First-principles data

crystal	symmetry	system	method	result
Ti2PdAl8	No. 123	-	WC	enthalpy of formation -0.41 eV/atom
SrTiSb	No. 139	+1% biaxial strain in the (110) plane, other dimensions held	HSE	calculated band gap E_g 0.00 eV
NiAu2Zn	No. 123	-	MACE-MPA-0 (machine-learned potential)	B_0 137 GPa
Ti2Cu2Si2AsP	No. 99	-	HSE	calculated band gap E_g 0.00 eV